| Formula | Space group | System | Method | Result |
|---|---|---|---|---|
| Al2 Co1 Cu1 | R3m | biaxial ε∥ = +1%, (10-10) plane | PBE | lattice constant c 24.94 Å; density 5.394 g/cm³; mean distance to the nearest neighbour 2.509 Å; shortest distance from Al to its first shell of neighbours 2.448 Å; longest distance from Al to its first shell of neighbours 2.876 Å; strain normal to the (10-10) plane -1.046 % |
| ordered In0.25Ga0.25Al0.5Sb | Pm | [001] axis strained by -1.5%, remaining dimensions unchanged | PET-OMAD-S (machine-learned potential) | energy relative to the unstrained cell 1.940 meV/atom; uniaxial stress, positive in tension -1.385 GPa |
| F4 Fe1 Mg1 | Cmmm | -0.75% uniaxial strain parallel to [001] | PBE+U | volume 11.9 Å³ per atom |
| Cl1 Cu1 La1 N1 | R3m | at p = 3 GPa | PBE+D3 | volume 22.2 Å³ per atom |